[PBEsol] LiAgB2C2 (P-3m1): density = 5.130 g/cm³, mean distance to the nearest neighbour = 1.903 Å, lattice constant a = 2.773 Å, lattice constant c = 7.799 Å, mean distance from the Ag site to its 18 nearest neighbours = 2.724 Å